r2SCAN+rVV10 run on reconstructed, initially clean β-Si₃N₄(0001) surface with 5.3 adsorbed H atoms per nm², lateral cell area of 1.50 nm² (remark: a rebuilt layer, which a real surface needn't reach; from a provisional projection) finished: mean ICOHP of the intact Si–N back bonds before modification, for surface Si bonded to 1 H of the added atoms = -8.61 eV, ⟨ICOHP⟩ of intact Si–N backbonds, after modification, surface Si with 1 added H = -7.61 eV